Computed values

Ba5Ag2F12 in C2/m / r2SCAN meta-GGA / hole effective mass along b 9.2 mₑ
YNiPuO6 in P-31c / r²SCAN+U / valence-band hole effective mass within the ab plane 9.6 mₑ